| Crystal | Symmetry | Functional | Remark | Formation energy from the elements [eV/atom] |
|---|---|---|---|---|
| RuAu3Al4 | P4/mmm | PBEsol | - | -0.40 |
| W2MoS6 | P-6m2 | rVV10 | - | -0.91 |
| CrNi6Si | P4/mmm | PBEsol | - | -0.26 |
| Cs4CdZnSi2 | C2/m, #12 | revTPSS | doubtful: it includes the strain energy of another functional's geometry | 0.01 |
| MoCr3B4 | Pm, #6 | PBEsol | - | -0.51 |
| CH2P4 | P1 | r2SCAN+D3(BJ) | - | 0.25 |
| PdGeSe4 | P2/m, #10 | r2SCAN-L | doubtful: it includes the strain energy of another functional's geometry | -0.24 |
| MnTiMoCo | P4mm, #99 | PBEsol | - | -0.12 |